{"compound": "K2CdSiO4", "space_group": "Pca21", "method": "r2SCAN", "dNN(Si–O) [angstrom]": 1.63, "dNN(Cd–O) [angstrom]": 2.15, "dNN(K–O) [angstrom]": 2.59}
{"compound": "ordered K₀.₂₅Na₀.₇₅Cl", "space_group": "No. 65", "method": "r²SCAN+rVV10", "a-axis electron effective mass [m_0]": 0.42, "electron effective mass along c [m_0]": 0.43, "b-axis electron effective mass [m_0]": 0.43}